Formula, Symmetry, Case, Functional, Remark, Result
monoclinic PbSnS₂, C2/m, "neutral Vac_S (site 4 of 4), 48-atom host supercell, chemical potentials taken from the elemental phases", SevenNet-0 (machine-learned potential), -, formation energy 0.78 eV
(110)-oriented tetragonal TiRu₅Al₄ surface, P4/mmm, 6.4 Å thick layer, HSE06, doubtful: it includes the strain energy of another functional's geometry, surface energy γ 2.57 J/m²
orthorhombic ordered HgS₀.₄Te₀.₆, F222, "I_Te (site 1 of 2), substituted fraction x = 1/9", SOGGA, -, energy of substitution -0.05 eV
orthorhombic InGa₂N₂As, Imm2, "neutral Vac_Ga (next to 2 N), calculated in a cell of 30 atoms", PBEsol, -, mean density of states in a window of roughly ±0.4 eV centred on EF 0.091 states/eV per atom
orthorhombic HfCrAl₄, Pmma, "neutral Vac_Cr, 24-atom host supercell, chemical potentials taken from the elemental phases", HSE06, doubtful: it includes the strain energy of another functional's geometry, formation energy -0.88 eV
NbFe, Pm-3m, -, PBEsol+DMFT, -, long-time d-shell moment in the paramagnet (maximum over sites) 1.035 Bohr magnetons; maximum instantaneous local moment of a d shell 1.964 Bohr magnetons; m*/m_band 2.605
monoclinic Cd₅Zn₂Se₇, Cm, "P_Se (site 1 of 7), substituted fraction x = 1/21", r2SCAN, -, unit cell dimension a 7.301 Å; lattice constant b 4.214 Å; cell length c 24.56 Å; average distance from the dopant site to its 4 nearest neighbors 2.496 Å; per-atom volume change ΔV/V0 -0.698 %
Ti2PtGe2, P4/mbm, -, HSE12s, -, volume 15.5 Å3/atom
tetragonal Ti₈Mn₂Co₅Rh, I4/mmm, -, PBEsol, -, volume 12.8 Å3/atom
hexagonal Sc₆CuTe₂, P-62m, -, HSE06, -, volume 22.0 Å3/atom
(110)-oriented cubic LaYRuPd surface, F-43m, 4.9 Å thick layer, r2SCAN+SOC, -, surface energy γ 0.91 J/m²
orthorhombic LaBiAl₂O₆, Imm2, "Ti_Bi, substituted fraction x = 1/4", PBEsol, -, energy of substitution -2.55 eV